First-principles data

[PBEsol + Boltzmann transport with a constant mean free path] monoclinic Re2ScO6 (P2_1/c), r2SCAN structure, axes b < c < a (remark: the same calculation in r2SCAN missed its lab check; so anisotropic that a polycrystal's value can lie far from the mean): ordinary Hall effect (OHE) coefficient averaged over orientations at 295 K (weak field, negative for electrons) = -4.16 ×10⁻¹⁰ m³/C
[r²SCAN + Boltzmann transport with a constant relaxation time] hexagonal AuScGe (P6_3mc), r2SCAN structure (remark: this method missed its lab check on Hall coefficients for a constant mean free path; its Fermi surface is small, so slight doping could change this greatly; a component's sign depends on the scattering that is assumed): initial slope dρ_H/dB of the ordinary Hall resistivity for B ∥ a at 295 K (negative if electron-like) = 198 ×10⁻¹⁰ m³/C, ordinary Hall coefficient R_0 in the low-field limit (T = 295 K, H ∥ c, negative for electrons) = 301 ×10⁻¹⁰ m³/C, ordinary Hall effect (OHE) coefficient averaged over orientations at 295 K (weak field, negative for electrons) = 232 ×10⁻¹⁰ m³/C
[PBEsol + Boltzmann transport with a constant relaxation time] B32 GaLi, r2SCAN structure (remark: the same calculation in r2SCAN missed its lab check on Hall coefficients for a constant mean free path; may not be converged): weak-field ordinary Hall coefficient at 295 K = 32.4 ×10⁻¹⁰ m³/C
[r²SCAN + spin-orbit coupling + Boltzmann transport with a constant relaxation time] InTi2N MAX phase, r2SCAN structure (remark: the same calculation in r2SCAN missed its lab check on Hall coefficients for a constant mean free path): initial slope dρ_H/dB of the ordinary Hall resistivity for B ∥ a at 295 K (negative if electron-like) = -9.01 ×10⁻¹⁰ m³/C, ordinary Hall coefficient R_0 in the low-field limit (T = 295 K, H ∥ c, negative for electrons) = -6.37 ×10⁻¹⁰ m³/C, ordinary Hall effect (OHE) coefficient averaged over orientations at 295 K (weak field, negative for electrons) = -8.13 ×10⁻¹⁰ m³/C